DFT results

| crystal | theory | minimum interfacial distance [Å] | interface dipole Δ [eV] |
|---|---|---|---|
| Fm-3m TiC(100) on Fm-3m CaO(100) | r2SCAN+rVV10 | 2.00 | 1.98 |
| Fm3̄m Co₂FeAl(100) deposited on Fm3̄m MgO(100) | r2SCAN+rVV10 | 2.01 | 2.00 |
| Fm3̄m LaMg₃(110) deposited on P6₃mc AlN(112̄0) | r2SCAN+rVV10 | 2.13 | -0.229 |
| I4/mcm Hf₂Si(101) deposited on P6₃mc AlN(112̄0), coincidence cell 2 | r2SCAN+rVV10 | 1.86 | -0.0447 |
| Cmce Ga(001) deposited on P3̄m1 MgI₂(011̄1) | r2SCAN+rVV10 | 3.05 | -0.123 |
| P6₃/mmc V₂AlC(0001) deposited on P4₂/nmc ZrO₂(001) | r2SCAN+rVV10 | 1.98 | 0.853 |
| Fm3̄m Au(111) deposited on Pnma CaTiO₃(100) | r2SCAN+rVV10 | 2.30 | 0.803 |
| P63/mmc NiSb(10-11) on P63/mmc LaSeF(10-10) | r2SCAN+rVV10 | 2.05 | 0.904 |
| I4/mcm Pt₃Ge(101) deposited on Fm3̄m Xe(111) | r2SCAN+rVV10 | 2.94 | 0.714 |
| Pm3̄m Pd₃Sn(100) deposited on Pnma SrHfO₃(010) | r2SCAN+rVV10 | 2.21 | 0.784 |
| I4/mcm Ni₂B(101) deposited on P3̄m1 CaZn₂As₂(101̄1) | r2SCAN+rVV10 | 2.31 | 1.05 |
| P4/mmm TiAlN₂(001) [rock salt (100)] deposited on Fm3̄m NaF(100) | r2SCAN+rVV10 | 2.39 | 0.910 |